Simulation summary

When La5Co2Zn2 (Cmce) is calculated with r²SCAN, the net magnetic moment μ is 0.00 μB/atom.

We ran r²SCAN on La2Fe2Co15 (R-3m) and found that its heat of formation is -0.01 eV atom⁻¹.

When Ru2CuAl3 (Cmmm) is calculated with r²SCAN, the EFG tensor eigenvalue V_zz for Ru is 1.07 ×10²¹ V/m², the electric field gradient asymmetry η at the ruthenium nucleus is 0.57, the magnitude of e²qQ/h at the Ru site is 11.9 MHz, the highest nuclear quadrupole resonance frequency of ruthenium is 3.37 MHz, the EFG tensor eigenvalue V_zz for Cu is 4.79 ×10²¹ V/m² and the electric field gradient asymmetry η at the copper nucleus is 0.03.

We ran r²SCAN on Sc8RhAu2 (C2/m) and found that its computed E_g is 0.00 eV.

When Ca2CoSbO6 (P21/m) is calculated with r²SCAN, the avg. spin mag. moment per Co (own + induced) is 3.77 μB.

When Sc3FeAu2 (P4/mmm) is calculated with r²SCAN, the bandgap calculated with spin–orbit coupling (SOC) is 0.00 eV.

We ran r²SCAN on Na3VO4·3H2O (R3) and found that its shear elastic modulus is 26.2 GPa, its Young's modulus of elasticity is 66.2 GPa, its Poisson's ratio (μ) is 0.27, its volumetric mass density is 2.49 g cm⁻³, its K is 46.6 GPa and its universal elastic anisotropy index is 0.46.

When Pt3GaO8 (R-3m) is calculated with r2SCAN+rVV10, the net magnetic moment μ is 0.08 μB/atom.

When CaLaGa3S7 (P2_1) is calculated with r²SCAN, the shear elastic modulus is 22.6 GPa, the Young's modulus of elasticity is 59.4 GPa, the Poisson's ratio (μ) is 0.31, the volumetric mass density is 3.54 g cm⁻³, the K is 52.6 GPa and the universal elastic anisotropy index is 0.64.

When RbKBe2Cl6 (C2/c) is calculated with HSE, the computed smallest valence-to-conduction band separation at the same k-point is 6.83 eV and the bandgap calculated with spin–orbit coupling (SOC) is 6.80 eV.

We ran r²SCAN on Mg2Ag5In3 (C2/m) and found that its λ_dip (reflectance) is 660 nm and its R at the reflectance dip is 73 %.

We ran r²SCAN on Ba2Mg (Pnma) and found that its heat of formation is -0.03 eV atom⁻¹.

When Mn3TiO8 (P6_3mc) is calculated with r2SCAN+U, the net magnetic moment μ is 0.75 μB/atom.

When Ba2EuAlO5 (P2_1) is calculated with r²SCAN, the net magnetic moment μ is 0.67 μB/atom.

We ran r²SCAN on MgGa2GeO6 (C2/c) and found that its mean Bader charge on magnesium atoms is 1.78 e, its mean Bader charge on gallium atoms is 1.98 e, its mean Bader charge on germanium atoms is 2.43 e and its mean Bader charge on oxygen atoms is -1.36 e.

We ran r²SCAN on LaPd4Sb2 (P4_2/mnm) and found that its bulk modulus is 120 GPa.